| Compound | Symmetry | Theory | Remark | Highest phonon wavenumber at q = 0 (without LO–TO splitting) [cm^-1] |
|---|---|---|---|---|
| ZrPtGa | P6<sub>3</sub>/mmc | PET-MAD-S 1.6 (machine-learned potential) | without LO-TO splitting | 253 |
| GaAsO<sub>4</sub> (gallium orthoarsenate) | F-43m | r²SCAN+D3(BJ) | without LO-TO splitting | 1095 |
| Ti<sub>3</sub>ZnAl<sub>2</sub> | Cmmm | PET-OMAD-S (machine-learned potential) | without LO-TO splitting | 320 |
| Pb5C4Ge | I-4m2 | GGA-PBEsol | without LO-TO splitting | 509 |